Computed values

Gd,Ta-codoped polar orthorhombic HfO2 (Pca2₁) with 12.5% Gd and 12.5% Ta on the cation sites, zero external stress, random alloy modelled by one Hf24Gd4Ta4O64 SQS by HSE06 (remark: not checked against measurements; 4f levels left out) -> calculated band gap (counting any defect levels) 5.29 eV
the bcc Mo(110) / 29 O atoms per nm² / hcp Ru(0001) junction, listed from the bottom up, matched at 14:15 surface cells, strained by up to 1.4%, each crystal's close-packed rows turned from the last one's by 11° by PBEsol + Landauer transport (remark: the same calculation in r2SCAN missed its lab check on sharp joins of pure metals; an idealized interface; its magnetic state is unsure; a lower structure may exist) -> specific resistance of one spin channel alone (spin up) 15.2 fΩ m², specific resistance of one spin channel alone (spin down) 14.5 fΩ m²
NH2 on the bare InP(110) surface, undissociated, 0.68 molecules/nm² by r2SCAN+rVV10 -> net Bader charge on the adsorbate -0.67 e, vacuum level shift on adsorption -0.30 eV, magnitude of the adsorbate's Hirshfeld spin moment 0.01 μB
reactant complex for HfI4 + B(OH)(OSiH3)2 → Hf(OB(OSiH3)2)I3 + HI in the gas phase, singlet; second reactant: a molecular model of boron's hydroxyl; surface modeled: silica by ωB97X-D3(BJ) -> H-I distance (bond that the reaction forms) 3.40 Å, H-I Mayer bond order (bond that the reaction forms) 0.00
a-InGaZnO4 at a low density of 5.24 g/cm³, Zn atom (bonded to 4 O; 3.26 Å from the defect) at an O vacancy (charge 0; the missing O was bonded to 2 In and 1 Zn; nearest metals In at 1.6 Å, In at 1.7 Å, Zn at 2.2 Å, Ga at 3.2 Å and Zn at 3.3 Å) by r²SCAN (remark: not checked against measurements; a learned potential made the glass; with the core hole its sign may differ) -> initial-state Zn 1s binding-energy shift (relative to its element's mean in the defect-free film) 0.29 eV, initial-state Zn 1s binding-energy shift (relative to the same atom without the defect) 0.20 eV
single gas-phase pair of neutral Y and Cs atoms, lowest electronic state found, classical scattering, repulsive part of the potential, vs. center-of-mass energy by scalar-relativistic PBE0 (remark: not checked against measurements) -> momentum-transfer cross section (at 100 eV) 6.07 Å², momentum-transfer cross section (at 300 eV) 3.66 Å², momentum-transfer cross section (at 1000 eV) 1.92 Å², momentum-transfer cross section (at 3000 eV) 1.02 Å²
gas-phase dissociation IMe⁺ → C5H7N2 (SMILES [CH2]n1[c-][n+](C)cc1) + H⁺, parent molecule: 1,3-dimethylimidazol-2-ylidene by ωB97M-V//ωB97X-D3(BJ) (remark: not checked against measurements) -> dissociation energy at 0 K 9.65 eV
gas-phase EI fragmentation pathway BH2(PH3) + e⁻ → [BH2]⁺ + PH3 + 2e⁻ by B2GP-PLYP-D3(BJ)//ωB97X-D3(BJ) (remark: not checked against measurements) -> thermochemical threshold energy at 0 K 9.68 eV
MoS2(bottom)/WS2(middle)/MoS2(top) trilayer in AbA CaC AcA registry, registry given bottom first, anions in caps, strained to a shared lattice constant a by optB86b-vdW (remark: not checked against measurements) -> valence band maximum relative to the vacuum above -5.474 eV, conduction band minimum relative to the vacuum above -4.364 eV
surface-bound Ta((CH3)3CN) on TaSi2 (10-12), Si-terminated by rev-vdW-DF2 (remark: this method missed its lab check) -> formation energy (against Ta(s), CH4(g), NH3(g) and H2(g)) 1.77 eV
the reaction Ru(CH2)* → Ru* + CH2* on Ru(0001) by harmonic transition-state theory on RPBE//rev-vdW-DF2 -> log10 of the forward rate constant in s⁻¹ (200 °C) 10.0, log10 of the forward rate constant in s⁻¹ (300 °C) 10.5, log10 of the forward rate constant in s⁻¹ (400 °C) 10.8, log10 of the backward rate constant in s⁻¹ (300 °C, per site at unit coverages) 9.5
beta-Si3N4 in P63/m, arsenic atom occupying a silicon lattice site, overall spin moment 1 μB when the defect charge is 0, 0 μB when it is -1, metastable arrangement when it is 0 by HISS (remark: it has rearranged away from the named sites; one charge is never the lowest (negative U); such barriers missed their lab check, and real ones can be far lower) -> Marcus capture barrier (hole capture at charge -1) 0.39 eV
an interstitial O2 molecule in amorphous In-Zn oxide (In:Zn = 1:1), at a site beside a void where it rests at charge 0 as a triplet O2 molecule, with O bonded to no metal, and O bonded to no metal, Fermi level at the conduction band minimum, against O2 gas by HISS (remark: a learned potential made the glass; not checked against measurements, and a related check on crystals missed; without dispersion; one site in one model) -> formation energy (charge 0) 2.81 eV, formation energy (charge -1) 0.02 eV, formation energy (charge -2) -0.30 eV
a regular O atom near the interface of amorphous Al2O3 on amorphous InGa3Zn2O8, 1.9 Å into the amorphous Al2O3 from interface 2, total charge +1, reaction: O-H → H on another O, sought towards the channel's middle by HISS + transition-state theory with a kT/h prefactor (remark: one path at one site in one model; not checked against measurements) -> log10 of the zero-point-corrected forward rate per second (at 125 °C) 6.6, log10 of the zero-point-corrected forward rate per second (at 400 °C) 9.4
gaseous HfCp2Br2, name: dibromobis(cyclopentadienyl)hafnium by binary-encounter-Bethe (BEB) theory on Hartree-Fock orbitals with an ωB97M-V threshold (remark: not checked against measurements; Hartree-Fock's electronic state may differ from DFT's) -> peak total electron-impact ionization cross section 32.5 Å², electron energy at the peak of the ionization cross section 70 eV
an adlayer of atomic P on Si-terminated tetragonal MoSi2(112), 1.24 nm² cell by rev-vdW-DF2 (remark: the surface itself rearranges; at best metastable in rev-vdW-DF2; may be far too high, as forms that rebuild the surface were set aside) -> work function (16.9 per nm²) 4.79 eV, mean Bader charge per adsorbate (16.9 per nm²) -0.29 e
reaction Ru(dmbd)* → Ru(CH3C(CH)C(CH2)CH3)* + H* on Ru/Si-terminated CsCl-type RuSi(110), dmbd: 2,3-dimethylbutadiene by harmonic transition-state theory on rev-vdW-DF2 (remark: this method missed its lab check on barriers) -> log10 of the forward rate constant in s⁻¹ (200 °C) 3.3, log10 of the forward rate constant in s⁻¹ (300 °C) 5.0, log10 of the forward rate constant in s⁻¹ (400 °C) 6.2, log10 of the backward rate constant in s⁻¹ (300 °C, per site at unit coverages) 8.8
hydroxylated monoclinic HfO2(-111), with 2.3 terminal OH and 2.3 bridging OH per nm², Cl atom (bonded to Ta, and to Hf of the surface; Cl-Ta 2.53 Å, Cl-surface Hf 2.89 Å) of intact adsorbed TaCl5, coverage 0.76 per nm² by r2SCAN ΔSCF on r2SCAN+rVV10 geometries (remark: not checked against measurements; a bond of the surface opens) -> core-level Cl 2p3/2 binding-energy shift (relative to Cl bonded to Ta in gaseous TaCl5, 2.32 Å from its heavy neighbour) -1.75 eV, initial-state part of the Cl 2p3/2 shift (relative to Cl bonded to Ta in gaseous TaCl5, 2.32 Å from its heavy neighbour) -0.69 eV, final-state (screening) part of the Cl 2p3/2 shift (relative to Cl bonded to Ta in gaseous TaCl5, 2.32 Å from its heavy neighbour) -1.06 eV
gas-phase reaction TaCl4(NEt2) → TaCl4 + NEt2 by ωB97M(2)//PBE0-D3(BJ) (remark: not checked against measurements) -> bond dissociation enthalpy at 298 K 324.5 kJ/mol
substitutional Ga impurity at a lattice site 1.8 Å beneath the (100) surface of Ir by RPBE on rescaled rev-vdW-DF2 geometries (remark: the same calculation in rev-vdW-DF2 missed its lab check on pure metals; the real surface reconstructs, unlike this one) -> substitution energy (Ga taken from gaseous GaH3 minus 3/2 H2, Ir returned to solid Ir) -1.46 eV, segregation energy (from the like site 3.8 Å deep, negative if this site is favored) -0.06 eV
Cu-for-W substitution in amorphous Ta40W35Si25, site average by r²SCAN (remark: a learned potential made the glass) -> Bader charge of Cu -0.47 e, Bader volume of Cu 13.4 Å³, magnetic moment of Cu 0.0 μB, distance from Cu to its nearest atom 2.37 Å
quartz (SiO2) in P3221, nitrogen–nitrogen defect pair (N_{O}–N_{O}), charge +1, spin 1/2, about C1 symmetry, nucleus: O with 2 Si at 1.59 to 1.64 Å, 3.59 Å from the atom with the most spin by HSE06 -> net p spin on the atom (in its PAW sphere) 0.008 electrons
gas-phase dissociation InMe(OMe) → InMe + OCH3 by PBE0-D3(BJ)//ωB97X-D3(BJ) (remark: not checked against measurements) -> bond dissociation energy at 0 K 1.76 eV
the reaction AlH2(CH3)* → AlH(CH3)* + H* on Al-terminated RuAl(100) by rev-vdW-DF2 (remark: this method missed its lab check; the saddle has no imaginary mode on a rigid slab) -> activation barrier from the adsorbed reactant 1.15 eV, energy of the transition state relative to the gas-phase reactant -1.27 eV